Simulation summary

| formula | system | theory | remark | result |
|---|---|---|---|---|
| vacancy on an O site near the interface of SiO2 with polar-face 4H-SiC (structure model 3) | in a-SiO2 3.2 Å from interface 1, the Si-face 4H-SiC(0001)/a-SiO2 interface, site bound to 2 Si | HSE | one site in one model; this method missed its lab check | E(+2/0) − EV in terms of the 4H-SiC valence band edge 0.00 eV; +2/0 transition level below the CBM of 4H-SiC 3.14 eV; (+2/0) charge transition level above the a-SiO2 VBM 2.61 eV; thermodynamic transition level (+2/0), energy below the conduction band minimum of amorphous SiO2 4.86 eV |
| a C dangling bond (backed by three Si) with added OH near the interface of Al2O3 on 4H-SiC(0001) | 1.0 Å into the 4H-SiC from interface 2, the C face, (000-1), of 4H-SiC against Al2O3 | HISS | one site in one model; a metastable level in HSE06; a lower structure may be missing; includes a wider rearrangement of the stack; involves a charge that breaks a bond of the interface's own; its depth differs with its charge; the same calculation in HSE06 missed its lab check | E(0/-1) − EV in terms of the 4H-SiC valence band edge 2.42 eV |